formula, space group, case, functional, result
BGeMnO5, P21/c, -, r2SCAN+U, mass density 4.97 g/cm3; formation energy ΔEcp relative to the most competing phases 22 meV per atom
Cu2NbO3, Pc, -, r2SCAN, mass density 6.38 g/cm3; formation energy ΔEcp relative to the most competing phases 36 meV per atom; E_coh per atom 5.57 eV per atom; DOS(EF) 0.16 per eV per atom
CuHfO5Sn, Cmc21, -, r2SCAN+rVV10, mass density 6.97 g/cm3; formation energy ΔEcp relative to the most competing phases 158 meV per atom; E_coh per atom 5.79 eV per atom
Ba2CrInN4, C2/m, -, r2SCAN, mass density 5.72 g/cm3; E_coh per atom 4.33 eV per atom
Al3CuMn2, P-3m1, no spin, r2SCAN, mass density 5.74 g/cm3; E_coh per atom 3.52 eV per atom; DOS(EF) 1.056 per eV per atom
HfO6RuZn, P-421m, -, r2SCAN, mass density 7.06 g/cm3; E_coh per atom 5.42 eV per atom; DOS(EF) 0.178 per eV per atom
Cu3NiO4, P-1, -, r2SCAN+U, mass density 6.52 g/cm3; formation energy ΔEcp relative to the most competing phases 39 meV per atom
Cu25Mn6Ni5, P4/mmm, -, r2SCAN, mass density 8.70 g/cm3; formation energy ΔEcp relative to the most competing phases 36 meV per atom; E_coh per atom 3.94 eV per atom; DOS(EF) 0.40 per eV per atom
Ni3P3V, Pmmn, -, r2SCAN+rVV10, mass density 6.27 g/cm3; formation energy ΔEcp relative to the most competing phases 103 meV per atom; E_coh per atom 4.88 eV per atom; DOS(EF) 0.39 per eV per atom
AuGaHfO3, P21/c, -, r2SCAN, mass density 10.24 g/cm3; formation energy ΔEcp relative to the most competing phases 70 meV per atom; E_coh per atom 5.96 eV per atom
Cu3VO3, P-31m, -, r2SCAN+U, mass density 6.11 g/cm3; formation energy ΔEcp relative to the most competing phases 102 meV per atom; DOS(EF) 0.09 per eV per atom
Se4Sr2Zr, P-62m, -, r2SCAN, mass density 5.00 g/cm3; formation energy ΔEcp relative to the most competing phases 52 meV per atom; E_coh per atom 4.75 eV per atom
Mo2O3, R-3c, -, r2SCAN+U, mass density 6.62 g/cm3; formation energy ΔEcp relative to the most competing phases -79 meV per atom
SrZnAl2S5, P21, -, r2SCAN, mass density 2.98 g/cm3; formation energy ΔEcp relative to the most competing phases 57 meV per atom; E_coh per atom 4.29 eV per atom
Mn3Mo2Si, P63/mmc, -, r2SCAN+rVV10, mass density 8.29 g/cm3; formation energy ΔEcp relative to the most competing phases 41 meV per atom; E_coh per atom 4.71 eV per atom; DOS(EF) 0.76 per eV per atom
Co2InSc2, P4/mbm, -, r2SCAN, mass density 6.17 g/cm3; formation energy ΔEcp relative to the most competing phases 97 meV per atom; E_coh per atom 4.28 eV per atom; DOS(EF) 0.78 per eV per atom
Au2BiSi3, P1, -, r2SCAN, mass density 8.56 g/cm3; formation energy ΔEcp relative to the most competing phases 49 meV per atom; E_coh per atom 3.81 eV per atom; DOS(EF) 0.18 per eV per atom
B2BaC4, C2, -, SCAN, mass density 3.69 g/cm3; DOS(EF) 0.01 per eV per atom
Cu2P2Pt, Cmc21, -, r2SCAN+rVV10, mass density 9.02 g/cm3; formation energy ΔEcp relative to the most competing phases 93 meV per atom; E_coh per atom 4.68 eV per atom; DOS(EF) 0.13 per eV per atom
CuF3V, P3, -, r2SCAN+U, mass density 4.62 g/cm3; formation energy ΔEcp relative to the most competing phases 68 meV per atom; DOS(EF) 0.12 per eV per atom
GeSbBr8, C2, -, r2SCAN+rVV10, mass density 4.11 g/cm3; formation energy ΔEcp relative to the most competing phases 17 meV per atom; E_coh per atom 2.45 eV per atom
Ti4CoIr, P4/mmm, -, r2SCAN, mass density 8.25 g/cm3; formation energy ΔEcp relative to the most competing phases 35 meV per atom; E_coh per atom 5.61 eV per atom; DOS(EF) 0.56 per eV per atom
Ga3LaO6, C2/c, -, r2SCAN+rVV10, mass density 6.05 g/cm3; E_coh per atom 5.61 eV per atom
Fe2Se3, Pmmn, -, r2SCAN, mass density 4.61 g/cm3; E_coh per atom 3.73 eV per atom
B14Be3, R3m, -, SCAN, mass density 2.47 g/cm3; DOS(EF) 0.14 per eV per atom
GeTa4, P21/m, -, r2SCAN, mass density 15.18 g/cm3; formation energy ΔEcp relative to the most competing phases 10 meV per atom; E_coh per atom 7.40 eV per atom; DOS(EF) 0.60 per eV per atom
Sb2TeO8, P21/c, no spin, r2SCAN, mass density 6.56 g/cm3; E_coh per atom 3.97 eV per atom
GePbS8Sn6, Pm, -, r2SCAN+rVV10, mass density 5.31 g/cm3; formation energy ΔEcp relative to the most competing phases 15 meV per atom; E_coh per atom 3.79 eV per atom
Se7Sn3, P-1, -, r2SCAN+rVV10, mass density 5.77 g/cm3; formation energy ΔEcp relative to the most competing phases 20 meV per atom; E_coh per atom 3.31 eV per atom
AlAs4Mn3Mo, Cmc21, -, r2SCAN+rVV10, mass density 6.06 g/cm3; formation energy ΔEcp relative to the most competing phases 80 meV per atom; E_coh per atom 3.97 eV per atom; DOS(EF) 0.38 per eV per atom
MnO6Y3, C2/m, -, r2SCAN+U, mass density 5.17 g/cm3; formation energy ΔEcp relative to the most competing phases 93 meV per atom
CoPtIn, Cmcm, -, r2SCAN, mass density 12.24 g/cm3; formation energy ΔEcp relative to the most competing phases 186 meV per atom; E_coh per atom 4.50 eV per atom; DOS(EF) 0.48 per eV per atom